DFT results

formula  space group  theory  result
trisodium orthoborate  Cmc2_1  r2SCAN meta-GGA  decomposition energy ΔEd (compound minus competing phases) -71 meV per atom
TaO(PO4)  Cc  r2SCAN meta-GGA  decomposition energy ΔEd (compound minus competing phases) 20 meV per atom
Ra2P2S6  P-1  r²SCAN+rVV10  decomposition energy ΔEd (compound minus competing phases) -63 meV per atom
RhMgH  I4/mmm  r2SCAN meta-GGA  decomposition energy ΔEd (compound minus competing phases) -43 meV per atom; electronic density of states at the Fermi level N(EF) 0.21 per eV per atom
Ga2Hg3Te5Br2  Amm2  r²SCAN+rVV10  decomposition energy ΔEd (compound minus competing phases) 18 meV per atom
NaBO2  R-3c  r2SCAN meta-GGA  decomposition energy ΔEd (compound minus competing phases) -27 meV per atom
plumbous fluoride  P6_3mc  r2SCAN meta-GGA  decomposition energy ΔEd (compound minus competing phases) 50 meV per atom
Mg3Ti5C2O4  P3m1  r2SCAN meta-GGA  decomposition energy ΔEd (compound minus competing phases) 32 meV per atom
Mg2Pb2Ag3F11  P-1  r2SCAN meta-GGA  decomposition energy ΔEd (compound minus competing phases) 12 meV per atom
SnOsZrLi  F-43m  r2SCAN meta-GGA  decomposition energy ΔEd (compound minus competing phases) 57 meV per atom; electronic density of states at the Fermi level N(EF) 1.06 per eV per atom
Sn2NaKI6  R3  r2SCAN meta-GGA  decomposition energy ΔEd (compound minus competing phases) 25 meV per atom
Au2Pd4YCa  P4/mmm  r2SCAN meta-GGA  decomposition energy ΔEd (compound minus competing phases) -1 meV per atom; electronic density of states at the Fermi level N(EF) 0.17 per eV per atom
LiIrPtAl  F-43m  r2SCAN meta-GGA  decomposition energy ΔEd (compound minus competing phases) 26 meV per atom; electronic density of states at the Fermi level N(EF) 0.23 per eV per atom
AlInSiO4  Pna2_1  r2SCAN meta-GGA  decomposition energy ΔEd (compound minus competing phases) 35 meV per atom
WTa6Ti  R3m  r²SCAN+rVV10  decomposition energy ΔEd (compound minus competing phases) 30 meV per atom; E_coh 7.92 eV per atom; electronic density of states at the Fermi level N(EF) 1.19 per eV per atom
PdZr2S4  Cm  vdW-DF3-opt2  decomposition energy ΔEd (compound minus competing phases) 8 meV per atom